First-principles data

Calculations on As₄GeRh₁₀ (#166) with DFT (r2SCAN) yield a formation enthalpy of -0.51 eV/atom.